First-principles data

crystal & symmetry & method & result \\
\hline
tetragonal double perovskite Sr2CdWO6 & I4/m & r2SCAN meta-GGA & E$_{f}$ -2.62 eV/atom \\
ZrC6 & Im-3m & GGA-PBE & mass per unit volume 5.30 g/cm^3; energy above the lowest-energy combination of other phases 1712 meV atom⁻¹; cohesive energy per atom 6.16 eV/atom; density of states at the Fermi level 0.60 per eV per atom \\
monoclinic Fe$_{2}$SnBr$_{8}$ & #12 & r2SCAN+U+rVV10 & E$_{f}$ -0.66 eV/atom \\
Mg2Be5Se2I10 & P1 & HSE06 hybrid DFT & computed smallest valence-to-conduction band separation at the same k-point 4.40 eV \\